Calculated properties

compound; symmetry; system; functional; lowest ω_opt(Γ) (< 0 if imaginary) [cm^-1]
InSbSeTe2; -; two-dimensional (2D) nanosheet; DFT-PBE; 32.10
WNb6; Fmmm; -; PET-OMat-S (machine-learned potential); 29.63
CoSbS; P213; -2.4% biaxial strain in the (001) plane; DFT-r2SCAN; 122.7
BiSbTe3; -; two-dimensional (2D) nanosheet, biaxially strained in plane by +6%; DFT (LDA); 43.59
MoP; P-6m2; -1% uniaxial strain along [11-20]; MACE-MPA-0 (machine-learned potential); 200.2
L12 MnNi3; Pm-3m; -; DFT-PBEsol; 221.2
BiInAu4; R3; -; DFT-PBEsol; -26.64
CoVSi; F-43m; ε_[001] = +3%, uniaxial; PET-OMat-S+D3(BJ) (machine-learned potential); 291.5
NbAlPb2O6; Amm2; -; MACE-MPA-0 (machine-learned potential); 38.51
VHfSiN; R3m; -; PET-MAD-S 1.6 (machine-learned potential); 153.8
indium pyrosilicate; C2/m; -; DFT-r2SCAN; 109.9
Cd3ZnSe4; Pm; at 8 GPa; DFT (LDA); -29.32